Calculated properties

Task: estimate the EAM (force field) result for monoclinic CoPdNi2 (C2/m, no. 12).
Answer: G_VRH 57.28 GPa, Hill-averaged Young's modulus 153.4 GPa, Poisson's ratio (Voigt–Reuss–Hill average) 0.339, longitudinal wave velocity of the polycrystalline aggregate 4.929 km s⁻¹, transverse wave speed cT in a polycrystalline solid 2.433 km s⁻¹ and Debye temperature ΘD from the average sound velocity 353.9 K

Q: What does GGA-PBE give for MgZnSi2O6 (R3)?
A: The G_VRH is 94.46 GPa, the Hill-averaged Young's modulus is 242.0 GPa, the highest phonon frequency at q = 0 for the cell used in the calculation is 754.1 cm-1, the energy of mixing ΔE_mix (reference states: ZnSiO3 and MgSiO3, both in space group R-3) is -4.627 meV atom⁻¹, the Poisson's ratio (Voigt–Reuss–Hill average) is 0.281 and the longitudinal wave velocity of the polycrystalline aggregate is 8.425 km s⁻¹.

Task: estimate the PET-OMat-S+D3(BJ) (machine-learned potential) result for rhombohedral In2SeS (R3m, no. 160).
Answer: G_VRH 13.96 GPa, Hill-averaged Young's modulus 35.99 GPa, C11 72.49 GPa, C12 21.74 GPa, C13 12.64 GPa and C33 35.71 GPa

Task: estimate the MACE-MPA-0 (machine-learned potential) result for PbSiGeC (I212121).
Answer: G_VRH 21.45 GPa, Hill-averaged Young's modulus 58.27 GPa, highest phonon frequency at q = 0 for the cell used in the calculation 617.6 cm-1 and energy of mixing ΔE_mix (reference states: PbSiGe2 and PbSiC2, both in space group P-4m2) 43.37 meV atom⁻¹